{"compound": "zirconium disilicide (ZrSi2)", "space_group": "Cmcm, No. 63", "system": "carbon interstitial defect (C_{i}), another low site, C next to 3 Si and 2 Zr, 1.83 Å from the nearest ideal Si site", "method": "DFT (r2SCAN)", "energy quantum of the softest of the three localised carbon vibrations with the host held fixed [meV]": 66, "C vibrational energy ħω (middle of three modes, frozen host lattice) [meV]": 81, "energy of the highest of the three local vibrational modes of C in a frozen host lattice [meV]": 93}
{"compound": "hafnium(III) nitride (HfN)", "space_group": "Fm-3m, No. 225", "system": "one C atom captured by the N monovacancy, C next to 6 Hf", "method": "DFT (r2SCAN)", "energy quantum of the softest of the three localised carbon vibrations with the host held fixed [meV]": 79, "C vibrational energy ħω (middle of three modes, frozen host lattice) [meV]": 79, "energy of the highest of the three local vibrational modes of C in a frozen host lattice [meV]": 79}